Calculated properties

r2SCAN+rVV10 run on amorphous Hf2Si2O5N2, reaction Si-N + H2 → Si-H + H-N of one molecule with one Si-N bond, at one 1.78 Å bond picked for a low product, with the attacked Si bonded to 3 O and 1 N, and the leaving N to 3 Si at angles of 116° and 120° to the bond, in the product (remark: a learned potential made the glass) finished: distance from the attacked Si to the leaving N = 3.24 Å, distance from the attacked Si to the molecule's attacking H = 1.45 Å, distance from the molecule's attacking H to the transferred H = 2.19 Å, distance from the leaving N to the transferred H = 1.02 Å